Relaxed structures from a DFT study of the reaction Si-O + HBr → Si-Br + H-O of one molecule with one Si-O bond in amorphous SiOₓ with x = 1.75 (modelled as Si40O70)

They can include metastable forms, forms that only their symmetry keeps from distorting, and reference structures, such as a clean host or a free molecule. Many lattices were held, and may come from another functional. Learned potentials proposed many of the starting structures, and made any amorphous part.

A cell of the film with the gas or its products, at a minimum along the reaction's path (1 Br, 1 H, 70 O and 40 Si atoms), relaxed in r2SCAN+rVV10:
112
Lattice="11.7661 0.1182 -0.249 0.117 11.8672 0.2287 -0.248 0.2287 11.9931" pbc="T T T"
O 2.638 5.697 0.067
O 10.87 8.361 0.204
O 5.703 11.018 0.335
O 3.323 0.552 0.62
Si 9.43 7.844 0.744
O 8.195 1.4 0.979
O 0.189 5.388 1
O 4.657 4.31 1.092
O 4.836 8.206 1.056
Si 4.824 11.818 1.448
O 8.699 9.018 1.577
O 9.717 6.526 1.659
O 5.702 1.081 1.828
Si 11.142 5.833 2.105
Si 7.277 0.853 2.215
O 5.996 6.312 2.337
Si 5.494 4.776 2.37
O 6.805 3.858 2.511
Si 5.341 7.791 2.548
O 4.434 10.817 2.652
O 7.667 11.145 2.704
O 10.973 4.404 2.862
Si 7.94 9.565 2.896
O 6.549 8.753 3.088
O 11.519 8.833 3.434
O 2.06 7.208 3.46
O 7.582 1.659 3.586
O 4.543 4.6 3.668
Si 0.46 7.215 3.781
O 10.366 1.959 3.883
Si 7.436 3.249 3.871
Si 3.481 7.784 4.028
Si 10.37 3.576 4.119
O 8.96 9.332 4.144
O 8.81 3.987 4.205
Si 3.988 10.706 4.19
O 3.149 9.342 4.364
O 10.759 11.222 4.405
Si 10.524 9.628 4.458
O 3.031 11.923 4.636
Si 10.845 0.785 4.893
O 6.499 3.597 5.141
Si 4.953 4.095 5.165
O 5.287 10.603 5.158
O 0.639 1.029 5.322
O 4.092 2.753 5.432
O 0.217 6.794 5.359
O 3.91 7.032 5.399
Si 2.086 0.486 5.749
O 10.903 9.1 5.969
Si 11.146 4.124 6.234
O 10.107 0.784 6.356
O 0.933 4.452 6.482
Si 4.348 5.918 6.497
Si 0.252 7.827 6.613
O 1.732 8.473 6.613
Si 3.274 2.19 6.734
O 6.494 8.843 6.739
Si 5.488 10.109 6.691
O 10.119 5.261 6.768
O 1.936 11.069 6.929
O 7.956 6.608 7.184
H 9.977 9.896 7.219
O 11.091 2.919 7.33
O 4.074 9.603 7.329
O 3.107 5.437 7.427
Si 2.466 9.642 7.449
Si 2.172 4.104 7.467
O 5.393 6.585 7.525
O 6.032 11.399 7.492
Si 6.704 7.517 7.655
O 4.309 1.586 7.841
Si 10.189 1.641 7.77
Si 8.992 5.576 7.883
O 6.896 1.909 8.016
O -0.066 7.247 8.069
Si 5.691 0.84 8.188
Br 8.977 10.198 8.22
O 8.27 4.198 8.377
Si 8.219 2.587 8.684
O 10.993 0.903 8.987
O 1.62 3.874 8.96
O 1.96 9.447 8.96
O 9.695 6.343 9.137
O 6.917 7.925 9.191
Si 11.112 7.129 9.327
O 5.592 0.329 9.713
O 2.394 1.714 10.268
O 8.123 2.369 10.315
Si 2.191 3.302 10.344
O 0.321 6.004 10.405
O 11.124 10.461 10.395
Si 2.434 9.45 10.497
O 3.805 8.634 10.577
O 3.614 4.034 10.659
Si 6.983 8.478 10.702
O 7.195 10.098 10.695
Si 11.104 12.044 10.674
Si 11.407 8.933 10.813
O 2.719 10.975 10.92
Si 6.558 11.522 11.148
Si 2.135 0.509 11.315
O 9.677 0.536 11.313
O 4.852 6.35 11.286
Si 8.179 1.154 11.423
O 1.256 8.769 11.382
O 1.114 3.744 11.487
O 8.224 7.752 11.471
Si 4.926 7.961 11.524
O 0.533 0.465 11.574
Si 3.82 5.212 11.75
Si 0.902 5.345 11.755

A cell of the film after the reaction (1 Br, 1 H, 70 O and 40 Si atoms), relaxed in r2SCAN+rVV10:
112
Lattice="11.7661 0.1182 -0.249 0.117 11.8672 0.2287 -0.248 0.2287 11.9931" pbc="T T T"
O 10.772 8.418 0.107
O 5.705 10.957 0.444
Si 9.387 7.875 0.729
O 3.312 0.471 0.83
O 0.05 5.528 0.798
O 5.016 8.127 1.125
O 8.104 1.338 1.153
O 4.477 4.324 1.228
O 8.641 9.08 1.508
Si 4.814 11.696 1.581
O 9.742 6.64 1.727
O 5.633 0.972 2.02
Si 11.21 5.954 2.017
Si 7.205 0.762 2.37
O 6.701 3.7 2.503
Si 5.42 4.68 2.468
O 6.013 6.184 2.473
Si 5.458 7.709 2.635
O 4.473 10.626 2.74
O 11.162 4.574 2.845
Si 8.019 9.507 2.938
O 7.639 11.076 2.89
O 10.881 2.05 3.232
O 6.693 8.614 3.213
O 11.737 8.817 3.222
O 2.232 7.12 3.401
O 7.532 1.59 3.733
Si 0.627 7.207 3.682
Si 7.485 3.223 3.833
O 4.553 4.467 3.819
O 11.004 11.211 3.791
Si 10.535 3.516 3.885
O 8.949 3.823 3.863
O 9.184 9.295 4.047
Si 3.593 7.711 4.079
Si 10.762 9.667 4.209
Si 10.94 0.794 4.263
Si 3.984 10.622 4.271
O 3.201 9.235 4.499
O 2.968 11.838 4.579
H 8.786 0.923 4.844
O 9.67 0.977 5.25
O 6.708 3.728 5.162
O 0.545 0.864 5.343
Si 5.105 4.03 5.297
O 0.353 6.857 5.279
O 5.258 10.637 5.28
O 3.976 6.917 5.433
O 4.409 2.6 5.612
Si 2.05 0.423 5.709
O 11.193 9.31 5.741
Si 11.017 3.784 6.201
Si 0.336 7.931 6.509
O 0.782 4.203 6.572
Si 4.359 5.842 6.581
Si 3.323 2.086 6.726
O 1.862 8.405 6.748
O 9.964 4.881 6.804
O 6.555 8.839 6.774
Si 5.539 10.11 6.791
O 2.046 11.028 6.939
O 7.912 6.507 7.148
O 10.897 2.454 7.167
Si 2.132 3.964 7.44
O 3.034 5.329 7.382
Si 2.549 9.627 7.54
O 4.164 9.575 7.481
O 5.349 6.595 7.621
O 6.113 11.391 7.593
Si 6.713 7.476 7.66
O 11.547 7.466 7.651
O 4.199 1.407 7.936
Si 8.93 5.479 7.901
Br 9.387 11.407 7.968
Si 10.044 1.589 8.242
O 6.78 1.971 8.22
Si 5.651 0.8 8.31
O 8.11 4.254 8.612
Si 8.087 2.653 8.942
O 1.656 3.658 8.945
O 2.009 9.52 9.046
O 9.709 6.328 9.05
Si 11.086 7.193 9.189
O 7.046 7.928 9.163
O 11.05 1.269 9.496
O 5.552 0.264 9.827
O 0.377 6.1 10.219
Si 2.12 3.231 10.415
O 11.096 10.571 10.407
O 2.286 1.645 10.513
O 8 2.369 10.562
Si 2.407 9.433 10.599
Si 6.969 8.426 10.693
O 3.741 8.563 10.727
Si 11.335 9.002 10.742
O 7.179 10.043 10.745
O 3.535 3.97 10.767
Si 11.091 12.089 10.973
O 2.694 10.923 11.125
Si 6.544 11.453 11.24
O 0.982 3.816 11.425
O 4.834 6.265 11.364
O 1.16 8.756 11.379
O 8.159 7.669 11.511
Si 2.09 0.434 11.557
O 9.618 0.487 11.574
Si 8.115 1.101 11.603
Si 0.835 5.431 11.62
Si 4.936 7.881 11.566
Si 3.737 5.181 11.824
O 0.514 0.338 11.936
O 2.321 5.955 12.02

A cell of the film with the gas or its products, at a minimum along the reaction's path (1 Br, 1 H, 70 O and 40 Si atoms), relaxed in r2SCAN+rVV10:
112
Lattice="11.7661 0.1182 -0.249 0.117 11.8672 0.2287 -0.248 0.2287 11.9931" pbc="T T T"
O 2.647 5.646 0.179
O 10.83 8.384 0.21
O 5.7 11.005 0.364
O 3.295 0.491 0.587
Si 9.399 7.865 0.773
O 8.185 1.411 1.011
O 0.152 5.388 1.048
O 4.755 4.3 1.137
O 4.856 8.184 1.059
Si 4.804 11.817 1.457
O 8.666 9.034 1.608
O 9.688 6.552 1.688
O 5.68 1.096 1.819
Si 11.092 5.832 2.149
Si 7.25 0.858 2.234
H 0.936 2.414 2.187
Si 5.564 4.788 2.424
O 6.035 6.33 2.378
O 6.884 3.891 2.608
Si 5.329 7.788 2.565
O 4.417 10.853 2.69
O 7.636 11.152 2.725
Br 2.081 2.94 2.856
O 10.827 4.394 2.861
Si 7.905 9.573 2.931
O 6.503 8.78 3.118
O 2.023 7.223 3.49
O 11.453 8.804 3.502
O 7.554 1.636 3.622
O 4.592 4.614 3.709
Si 0.424 7.202 3.836
O 10.4 1.927 3.913
Si 7.444 3.215 3.968
Si 3.458 7.776 4.043
Si 10.379 3.544 4.166
O 8.896 9.315 4.191
Si 3.986 10.717 4.23
O 8.818 3.894 4.4
O 3.169 9.34 4.385
Si 10.457 9.585 4.55
O 10.696 11.181 4.468
O 3.012 11.91 4.7
Si 10.797 0.738 4.952
O 6.482 3.548 5.221
Si 4.96 4.108 5.218
O 5.289 10.629 5.2
O 0.589 0.932 5.446
O 0.209 6.767 5.409
O 3.891 7.025 5.417
O 4.049 2.799 5.47
Si 2.079 0.484 5.816
O 10.819 9.041 6.046
Si 11.195 4.115 6.255
O 10.005 0.777 6.391
O 0.974 4.46 6.532
Si 4.369 5.945 6.532
Si 0.223 7.83 6.647
O 1.692 8.516 6.579
O 6.587 8.888 6.749
Si 5.514 10.103 6.718
Si 3.26 2.207 6.776
O 10.148 5.23 6.796
O 2.045 11.09 7.044
O 8 6.609 7.187
O 11.126 2.887 7.331
O 4.112 9.527 7.335
Si 2.202 4.132 7.533
O 3.152 5.457 7.492
O 5.431 6.644 7.525
Si 2.495 9.606 7.456
Si 6.765 7.544 7.648
O 6.06 11.373 7.554
O 4.318 1.57 7.843
Si 10.165 1.658 7.779
Si 9.018 5.564 7.898
O 6.904 1.897 8.042
O -0.005 7.205 8.108
Si 5.695 0.834 8.22
O 8.255 4.211 8.4
Si 8.213 2.603 8.712
O 1.964 9.346 8.948
O 10.938 0.876 8.985
O 1.627 3.928 9.022
O 9.732 6.309 9.159
O 7.025 7.982 9.17
Si 11.145 7.105 9.352
O 5.581 0.351 9.754
O 2.305 1.71 10.275
O 8.118 2.378 10.343
O 10.896 10.415 10.286
Si 2.151 3.3 10.4
O 0.366 6.039 10.479
Si 2.413 9.438 10.484
O 3.744 8.572 10.621
Si 6.977 8.494 10.697
O 7.195 10.112 10.704
Si 11.04 11.985 10.65
O 3.588 3.978 10.763
Si 11.336 8.942 10.798
O 2.77 10.974 10.813
Si 6.551 11.526 11.177
Si 2.118 0.453 11.271
O 9.672 0.55 11.344
O 4.835 6.318 11.3
O 1.179 8.895 11.386
O 0.516 0.297 11.525
Si 8.169 1.164 11.455
O 1.058 3.739 11.528
O 8.186 7.759 11.508
Si 4.913 7.931 11.522
Si 3.831 5.175 11.825
Si 0.899 5.341 11.832

A cell of the film after the reaction (1 Br, 1 H, 70 O and 40 Si atoms), relaxed in r2SCAN+rVV10:
112
Lattice="11.7661 0.1182 -0.249 0.117 11.8672 0.2287 -0.248 0.2287 11.9931" pbc="T T T"
O 10.794 8.451 -0.012
O 5.75 10.994 0.391
Si 9.403 7.949 0.638
O 3.347 0.515 0.677
O 0.152 5.444 0.946
O 8.139 1.397 0.994
O 4.935 8.17 0.973
O 4.534 4.33 1.133
O 8.709 9.161 1.455
Si 4.841 11.775 1.49
O 9.754 6.709 1.622
O 5.681 1.054 1.896
Si 11.228 6.118 2.046
Si 7.258 0.836 2.234
Br 11.29 2.051 2.395
O 6.772 3.83 2.39
Si 5.451 4.754 2.367
O 5.974 6.282 2.359
Si 5.393 7.799 2.492
O 4.467 10.77 2.695
Si 7.996 9.567 2.85
O 7.706 11.159 2.802
O 6.615 8.743 3.016
O 11.182 4.923 3.105
O 2.189 7.385 3.302
O 11.642 8.99 3.534
O 7.581 1.69 3.582
Si 7.541 3.327 3.713
O 9.015 3.888 3.747
O 4.589 4.517 3.715
Si 0.608 7.392 3.698
Si 10.609 3.613 3.86
Si 3.583 7.846 4.003
O 9.004 9.215 4.068
Si 3.994 10.774 4.232
H 8.929 1.367 4.496
O 3.273 9.364 4.495
O 2.934 11.961 4.532
Si 10.509 9.508 4.592
O 10.66 11.089 4.792
O 9.696 1.642 5.043
O 6.752 3.809 5.045
Si 5.149 4.113 5.196
O 0.48 6.795 5.237
O 5.272 10.805 5.246
O 3.933 6.977 5.326
Si 10.778 0.506 5.48
O 0.504 0.98 5.469
O 4.453 2.693 5.549
Si 2.054 0.551 5.684
O 10.805 8.797 6.025
Si 11.157 3.962 6.112
O 0.935 4.336 6.456
Si 4.386 5.925 6.476
O 10.075 5.094 6.588
Si 0.348 7.736 6.554
O 1.736 8.566 6.589
O 6.564 8.869 6.637
Si 3.384 2.179 6.676
Si 5.542 10.137 6.709
O 2.092 11.143 6.902
O 10.464 0.267 7.062
O 7.913 6.505 7.051
O 11.064 2.777 7.23
O 4.146 9.58 7.344
Si 2.21 4.061 7.416
O 3.119 5.417 7.362
Si 2.529 9.69 7.419
O 5.373 6.675 7.513
Si 6.751 7.522 7.548
O 6.164 11.33 7.608
Si 8.997 5.496 7.732
O 4.277 1.431 7.829
Si 10.296 1.592 8.028
O 0.149 7.03 7.982
O 6.896 1.894 8.059
Si 5.704 0.801 8.235
O 8.309 4.146 8.357
Si 8.243 2.546 8.722
O 1.67 3.773 8.909
O 9.725 6.346 8.916
O 1.997 9.543 8.923
O 7.09 7.99 9.048
Si 11.149 7.095 9.169
O 11.095 1.243 9.401
O 5.572 0.36 9.781
O 11.016 10.544 10.186
O 2.273 1.646 10.361
O 8.159 2.322 10.356
Si 2.137 3.243 10.351
O 0.264 6.009 10.367
O 3.727 8.523 10.549
Si 2.431 9.452 10.463
Si 6.965 8.473 10.582
Si 11.343 9 10.6
O 7.164 10.091 10.632
O 3.569 3.951 10.696
Si 11.117 12.034 10.836
O 2.806 10.929 10.979
Si 6.564 11.501 11.167
O 4.85 6.27 11.254
O 1.166 8.837 11.265
Si 2.137 0.422 11.405
O 1.04 3.757 11.442
O 8.147 7.75 11.441
Si 4.921 7.891 11.43
O 9.671 0.442 11.481
Si 8.187 1.11 11.468
Si 3.77 5.177 11.736
Si 0.856 5.359 11.707
O 2.353 5.935 11.972
O 0.683 12.085 12.006

A cell of the film with the gas or its products, at a minimum along the reaction's path (1 Br, 1 H, 70 O and 40 Si atoms), relaxed in r2SCAN+rVV10:
112
Lattice="11.6519 -0.2501 0.1872 -0.25 11.7529 0.1363 0.1864 0.1357 11.909" pbc="T T T"
O 5.367 3.069 0.161
O 11.468 2.757 0.48
Si 6.35 8.522 0.601
O 2.179 7.128 0.908
O 7.837 3.758 0.99
Si 11.22 4.248 1.103
O 7.873 8.365 1.143
H 8.916 10.438 1.053
Si 2.771 1.587 1.548
Si 9.055 4.504 1.786
Br 8.354 11.51 1.815
O 1.281 1.005 1.914
O 5.382 8.283 1.885
O 8.8 6.089 1.979
O 2.952 3.072 2.189
O 0.329 4.702 2.331
Si 8.691 7.654 2.336
Si 2.168 7.878 2.361
O 10.116 8.411 2.385
O 1.052 9.064 2.415
O 4.177 10.489 2.365
Si 4.253 0.245 2.777
Si 4.204 8.922 2.803
O 5.692 0.985 3.023
Si 0.252 0.723 3.153
O 9.183 3.808 3.244
Si 11.266 9.112 3.282
O 10.741 1.6 3.383
O 1.729 6.736 3.433
O 11.078 10.715 3.37
Si 2.982 3.783 3.647
Si 1.194 5.203 3.597
O 8.179 1.505 3.842
O 4.369 4.626 3.755
O 7.948 7.818 3.765
Si 9.496 2.43 4.006
O 3.537 0.087 4.248
Si 6.619 1.516 4.235
O 6.698 5.571 4.419
O 4.527 8.79 4.392
O 1.04 0.857 4.572
O 6.235 3.008 4.698
O 11.209 8.391 4.729
O 3.007 2.614 4.791
Si 5.591 4.464 4.804
O 0.248 5.196 4.935
Si 7.17 7.031 4.954
Si 2.565 1.065 5.107
O 6.46 0.546 5.515
O 9.76 2.852 5.545
Si 5.306 8.216 5.7
O 2.478 5.53 6.136
O 8.204 6.773 6.187
O 5.007 4.705 6.306
Si 11.141 8.215 6.332
Si 0.881 5.683 6.352
O 0.437 7.216 6.641
O 4.351 7.236 6.575
O 5.636 9.415 6.742
O -0.014 9.909 6.733
O 8.762 0.91 6.912
Si 3.892 5.726 6.891
Si 7.196 0.48 6.963
Si 9.614 2.276 7.04
Si 9.011 7.808 7.171
O 8.219 9.248 7.218
Si 2.572 0.934 7.411
O 0.479 4.682 7.562
Si 6.846 10.011 7.64
O 11.09 2.026 7.66
O 2.084 2.484 7.654
O 6.415 1.519 7.957
O 8.797 3.259 8.034
Si 0.675 3.152 8.072
O 3.974 0.598 8.152
Si 0.04 10.607 8.184
O 1.226 11.684 8.198
O 3.65 5.445 8.451
O 10.298 11.057 8.864
Si 5.2 1.25 8.992
O 6.574 9.814 9.241
Si 8.879 6.922 9.31
O 0.278 9.407 9.25
O 9.329 5.377 9.396
Si 8.799 3.867 9.526
O 4.625 2.575 9.69
O 0.655 3.093 9.683
O 7.329 7.032 9.78
Si 3.535 5.888 9.994
O 5.796 0.266 10.141
O 2.168 6.716 10.25
O 7.362 3.796 10.269
O 4.757 6.893 10.308
O 9.852 7.699 10.341
Si 9.809 11.338 10.397
O 8.198 11.536 10.406
O 9.793 3.094 10.518
Si 6.692 10.891 10.462
Si 11.023 8.731 10.714
O 10.889 0.81 10.889
Si 11.177 2.391 10.93
O 3.551 4.567 10.944
Si 6.225 6.99 10.975
Si 4.2 3.094 11.159
O 10.268 10.05 11.293
Si 1.328 6.998 11.602
O 0.394 8.313 11.554
Si 6.866 4.111 11.793
O 0.364 5.725 11.802
O 6.392 10.135 11.848
O 3.195 2.017 11.862
O 6.454 5.665 11.883

A cell of the film after the reaction (1 Br, 1 H, 70 O and 40 Si atoms), relaxed in r2SCAN+rVV10:
112
Lattice="11.6519 -0.2501 0.1872 -0.25 11.7529 0.1363 0.1864 0.1357 11.909" pbc="T T T"
O 5.379 3.058 0.175
O 11.447 2.742 0.508
Si 6.301 8.495 0.657
O 2.132 7.129 0.942
O 7.837 3.765 1.007
Si 11.208 4.234 1.131
O 7.824 8.404 1.206
Br 8.747 0.089 1.4
Si 2.801 1.562 1.587
Si 9.043 4.51 1.818
O 5.33 8.204 1.929
O 1.301 1.001 1.96
O 8.771 6.096 2.008
O 3.012 3.049 2.213
O 0.336 4.651 2.353
Si 8.659 7.666 2.371
Si 2.122 7.862 2.402
O 10.09 8.405 2.428
O 4.18 10.436 2.43
O 1.026 9.066 2.462
Si 4.271 0.199 2.824
Si 4.175 8.865 2.861
O 5.723 0.916 3.076
Si 0.261 0.718 3.19
O 9.155 3.786 3.266
Si 11.234 9.117 3.316
O 10.767 1.612 3.439
O 11.044 10.726 3.391
O 1.664 6.716 3.467
Si 1.202 5.158 3.613
Si 3.018 3.77 3.667
O 4.402 4.618 3.801
O 7.915 7.817 3.801
O 8.209 1.441 3.891
Si 9.493 2.416 4.033
O 3.552 0.063 4.294
Si 6.645 1.483 4.275
O 4.514 8.716 4.445
O 6.731 5.553 4.525
O 1.051 0.822 4.61
O 6.264 2.986 4.705
O 3.018 2.595 4.804
O 11.168 8.411 4.77
Si 5.616 4.439 4.859
O 0.277 5.074 4.962
Si 7.199 7.029 5.026
Si 2.577 1.049 5.137
O 6.492 0.553 5.587
O 9.718 2.848 5.578
Si 5.307 8.184 5.764
O 2.489 5.488 6.172
O 8.292 6.806 6.214
O 5.008 4.643 6.359
Si 0.886 5.605 6.373
Si 11.209 8.201 6.372
O 0.401 7.12 6.626
O 4.378 7.181 6.642
O 5.594 9.416 6.784
O 0.316 9.768 6.77
Si 3.897 5.674 6.941
Si 7.198 0.48 7.045
O 8.786 0.911 7.032
Si 9.611 2.32 7.086
Si 9.047 7.865 7.223
O 8.17 9.257 7.231
Si 2.583 0.936 7.434
O 0.482 4.648 7.615
O 11.087 2.016 7.678
O 2.103 2.491 7.664
Si 6.802 10 7.695
H 9.753 11.476 7.896
O 6.433 1.533 8.031
Si 0.686 3.116 8.109
O 8.82 3.341 8.055
Si 0.083 10.593 8.147
O 3.992 0.601 8.162
O 1.216 11.728 8.234
O 3.637 5.403 8.501
O 10.228 10.889 8.503
Si 5.192 1.252 9.036
O 6.506 9.794 9.29
Si 8.865 6.986 9.361
O 0.216 9.558 9.376
O 9.348 5.445 9.482
Si 8.822 3.929 9.561
O 4.609 2.578 9.72
O 0.67 3.009 9.717
O 7.299 7.036 9.794
Si 3.516 5.871 10.037
O 5.757 0.255 10.186
O 7.379 3.821 10.287
O 2.148 6.702 10.283
O 4.734 6.884 10.34
O 9.765 7.841 10.392
O 9.817 3.122 10.523
Si 6.615 10.847 10.533
O 8.146 11.423 10.527
Si 10.966 8.829 10.81
O 10.834 0.792 10.915
Si 11.166 2.366 10.957
O 3.537 4.556 10.999
Si 6.206 6.986 10.998
Si 4.197 3.086 11.198
Si 9.473 11.451 11.479
Si 1.291 6.998 11.623
O 0.348 8.297 11.565
O 10.272 10.063 11.574
Si 6.868 4.116 11.811
O 0.345 5.71 11.828
O 3.212 1.989 11.9
O 6.439 5.662 11.906
O 6.269 10.108 11.919

A cell of the film with the gas or its products, at a minimum along the reaction's path (1 Br, 1 H, 70 O and 40 Si atoms), relaxed in r2SCAN+rVV10:
112
Lattice="11.7108 -0.0934 -0.024 -0.0935 11.9076 -0.0671 -0.0239 -0.0672 11.7924" pbc="T T T"
Si 10.567 4.687 0.035
O 1.116 8.416 0.044
Si 7.876 5.952 0.177
O 11.253 6.158 0.203
O 2.184 5.95 0.263
Si 8.432 0.347 0.427
O 0.193 1.247 0.425
O 4.134 4.163 0.446
O 9.026 4.856 0.506
O 6.874 11.53 0.522
Si 5.741 3.95 0.571
O 6.452 5.394 0.685
Si 6.253 10.023 0.749
O 10.648 10.079 0.712
O 8.184 7.357 0.884
O 11.328 3.656 0.985
Si 0.313 2.404 1.542
O 4.778 9.997 1.478
O 8.935 0.996 1.843
O 1.904 2.633 1.765
Si 7.689 8.537 1.877
O 5.963 3.15 1.98
Si 10.461 9.855 2.313
O 2.603 8.82 2.573
O 9.017 9.174 2.551
H 6.602 0.785 2.651
O -0.061 8.995 2.833
Si 3.854 9.848 2.803
O 11.21 1.854 2.854
Si 9.94 0.873 3.14
Si 2.791 3.086 3.057
O 6.815 7.887 3.079
O 10.438 11.263 3.123
O 3.265 11.315 3.193
Si 5.077 3.551 3.311
Br 6.659 11.523 3.393
O 2.101 4.483 3.486
Si 1.3 8.455 3.501
O 5.196 5.158 3.582
O 1.117 6.869 3.819
O 4.752 9.262 4.03
O 2.575 1.868 4.112
Si 5.936 8.201 4.406
Si 3.174 0.434 4.512
O 9.159 1.288 4.515
O 5.691 2.821 4.63
Si 1.902 5.656 4.561
Si 4.922 6.147 4.858
O 1.52 9.201 4.897
O 3.313 6.278 5.065
O 4.599 0.578 5.241
O 6.947 8.87 5.51
O 1.994 11.747 5.467
Si 5.806 1.581 5.696
Si 8.139 0.958 5.779
O 1.162 4.901 5.798
Si 1.855 10.258 6.04
O 8.182 11.249 5.959
O 5.499 5.421 6.173
Si 7.237 10.082 6.557
O 3.258 9.788 6.706
O 5.795 10.75 6.855
O 8.648 1.73 7.141
O 0.639 10.301 7.086
O 5.343 1.936 7.239
O 7.259 3.945 7.392
Si 0.983 4.507 7.367
Si 6.283 5.212 7.54
O 0.889 7.721 7.529
O 11.168 3.951 7.628
Si 4.432 10.367 7.633
O 1.859 3.239 7.945
O 7.163 6.533 7.875
O 7.904 9.606 7.936
Si 0.307 9.123 8.124
Si 8.238 2.912 8.21
O 10.437 8.963 8.285
O 3.927 11.746 8.311
Si 1.511 6.484 8.384
O 3.138 6.611 8.485
Si 4.801 1.238 8.605
O 9.64 5.823 8.554
O 5.221 4.971 8.743
O 4.822 9.224 8.685
Si 10.051 4.252 8.759
Si 8.962 8.902 8.933
Si 8.344 6.708 8.985
O 3.765 2.208 9.36
Si 2.199 2.582 9.399
Si 4.183 5.922 9.546
O 1.109 9.441 9.472
O 6.061 0.973 9.595
O 1.312 1.282 9.801
O 0.895 6.598 9.879
Si 7.127 2.092 10.131
Si 4.756 8.749 10.216
O 10.612 4.088 10.289
O 4.973 7.149 10.263
O 10.943 11.421 10.289
O 7.796 6.073 10.372
O 9.011 9.631 10.383
O 2.025 3.69 10.581
O 3.342 9.175 10.85
Si 0.672 0.328 10.946
Si 1.779 9.519 10.928
O 5.965 9.406 11.037
O 8.246 1.456 11.116
O 6.294 3.13 11.071
Si 3.051 4.793 11.221
Si 9.833 10.717 11.267
O 1.588 11.06 11.408
Si 0.92 6.777 11.486

A cell of the film with the gas or its products, at a minimum along the reaction's path (1 Br, 1 H, 70 O and 40 Si atoms), relaxed in r2SCAN+rVV10:
112
Lattice="11.7108 -0.0934 -0.024 -0.0935 11.9076 -0.0671 -0.0239 -0.0672 11.7924" pbc="T T T"
Si 10.567 4.712 0.031
O 1.122 8.439 0.018
O 2.18 5.969 0.235
Si 7.886 5.978 0.165
O 11.252 6.185 0.189
Si 8.423 0.363 0.425
O 0.2 1.277 0.396
O 4.134 4.193 0.428
Si 5.743 3.988 0.548
O 9.029 4.878 0.512
O 6.877 11.529 0.492
O 6.451 5.435 0.65
Si 6.263 10.027 0.743
O 10.654 10.112 0.703
O 8.197 7.382 0.87
O 11.339 3.684 0.978
Si 0.32 2.425 1.522
O 4.786 9.986 1.471
O 1.91 2.648 1.752
O 8.917 0.954 1.871
Si 7.705 8.556 1.872
O 5.981 3.201 1.953
Si 10.48 9.868 2.303
O 9.038 9.184 2.545
O 2.624 8.793 2.566
O 11.21 1.864 2.826
O -0.04 8.999 2.805
Si 3.857 9.838 2.786
Si 2.81 3.098 3.036
Si 9.958 0.871 3.141
O 6.829 7.894 3.068
O 10.473 11.267 3.129
O 3.265 11.302 3.184
Si 5.096 3.57 3.283
Br 6.698 11.627 3.276
O 2.118 4.492 3.478
Si 1.309 8.456 3.491
O 5.189 5.18 3.559
O 1.12 6.876 3.824
O 4.775 9.292 4.03
O 2.596 1.874 4.09
H 5.858 11.012 4.259
Si 5.955 8.203 4.397
Si 3.195 0.443 4.488
O 9.197 1.291 4.524
O 5.695 2.865 4.624
Si 1.91 5.66 4.556
Si 4.926 6.158 4.842
O 1.538 9.229 4.87
O 3.318 6.287 5.067
O 4.644 0.58 5.185
O 6.965 8.856 5.512
O 2.038 11.766 5.474
Si 5.826 1.615 5.666
Si 8.155 0.965 5.768
O 1.163 4.903 5.786
Si 1.87 10.272 6.027
O 8.187 11.256 5.953
O 5.527 5.441 6.148
Si 7.251 10.081 6.545
O 3.26 9.783 6.707
O 5.794 10.74 6.807
O 8.649 1.738 7.138
O 0.642 10.319 7.058
O 5.341 1.942 7.208
O 7.261 3.952 7.388
Si 0.989 4.517 7.356
Si 6.293 5.227 7.524
O 0.88 7.737 7.505
O 11.181 3.947 7.629
Si 4.445 10.368 7.618
O 1.879 3.257 7.926
O 7.177 6.543 7.865
O 7.9 9.622 7.937
Si 0.307 9.143 8.1
Si 8.247 2.924 8.205
O 10.438 8.994 8.265
O 3.951 11.753 8.29
Si 1.504 6.503 8.364
O 9.658 5.838 8.525
O 3.13 6.637 8.466
Si 4.815 1.251 8.584
Si 10.059 4.266 8.749
O 5.214 4.992 8.711
O 4.853 9.238 8.675
Si 8.969 8.921 8.926
Si 8.365 6.722 8.968
O 3.774 2.213 9.341
Si 2.21 2.592 9.378
O 1.117 9.462 9.444
Si 4.176 5.937 9.52
O 6.078 0.996 9.574
O 1.316 1.295 9.771
O 0.881 6.619 9.857
Si 7.132 2.119 10.128
O 4.968 7.157 10.246
Si 4.766 8.758 10.204
O 10.606 4.112 10.285
O 10.942 11.443 10.272
O 7.829 6.086 10.357
O 9.021 9.645 10.376
O 2.03 3.697 10.564
O 3.35 9.201 10.823
Si 0.675 0.349 10.922
Si 1.785 9.541 10.9
O 6.284 3.17 11.038
O 5.976 9.395 11.037
O 8.234 1.497 11.143
Si 3.049 4.81 11.198
Si 9.834 10.744 11.256
O 1.59 11.08 11.384
Si 0.917 6.799 11.463
